Computed values

With PBE, we obtain for TbPdIn [P-62m] (remark: 4f moments left out) a magnetic moment of 0.0 μ_B/atom.
Calculations on intermetallic Gd2Mg8Bi7 [R-3m] with r2SCAN+rVV10 yield a largest atomic magnetic moment of 7.13 Bohr magnetons, a magnetic polarization J of 0.00 T, a magnitude of the spin polarisation P at the Fermi energy of 0.0 % and a ferromagnetic stabilization energy relative to the lowest competing magnetic order of -7 meV per magnetic atom.
Calculations on LuSbTe [P4/nmm] (NM calculation) with r²SCAN yield a bulk modulus K of 67 GPa.
With r²SCAN, we obtain for strontium iridium sulfide (SrIr2S4) [Fd-3m] a magnetic moment of 0.0 μ_B/atom.
Calculations on cesium neptunium oxide (CsNp2O7) [P4/nmm] with r²SCAN yield a computed smallest direct gap of 0.79 eV.
With r²SCAN, we obtain for Li3AlO3 [P-31m] an enthalpy of formation of -2.4 eV atom⁻¹.
With r²SCAN, we obtain for KB2PO6 [Cc] a magnetic moment of 0.0 μ_B/atom.
Calculations on GdXeBr3 [I4132] with r2SCAN+rVV10 yield an enthalpy of formation of -1.7 eV atom⁻¹.
Calculations on magnesium cadmium selenide (Mg4CdSe5) [I-4] with HSEsol yield a computed smallest direct gap of 3.10 eV, a density ρ of 3.82 g/cm^3 and an energy above the lowest-energy combination of other phases of 25 meV per atom.
Calculations on sodium thallium gallium selenide (Na2TlGaSe4) [I-4] with r2SCAN+rVV10 yield a volume of 28 Å^3/atom.
With PBE, we obtain for VCoNi3 [Cm] a largest atomic magnetic moment of 1.29 Bohr magnetons, a magnetic polarization J of 0.41 T, a magnitude of the spin polarisation P at the Fermi energy of 48 % and a ferromagnetic stabilization energy relative to the lowest competing magnetic order of 38 meV per magnetic atom.
Calculations on IrTeCl [P213] with r2SCAN+D4 yield a volume of 21 Å^3/atom.
With r²SCAN, we obtain for Li3OF [Cmcm] a density ρ of 2.26 g/cm^3, an energy above the lowest-energy combination of other phases of 107 meV per atom and a cohesion energy of 4.04 eV atom⁻¹.
Calculations on potassium tetrabromomercurate [Pbam] with r2SCAN+rVV10 yield a G of 9 GPa and a modulus of elasticity of 22 GPa.
With r2SCAN+rVV10, we obtain for uranyl bromide [Pnma] a density ρ of 6.29 g/cm^3, an energy above the lowest-energy combination of other phases of -8 meV per atom and a cohesion energy of 5.30 eV atom⁻¹.
Calculations on yttrium tantalum rhenium nitride (Y2TaReN6) [Pmn21] with r²SCAN yield a density ρ of 6.95 g/cm^3 and a cohesion energy of 6.38 eV atom⁻¹.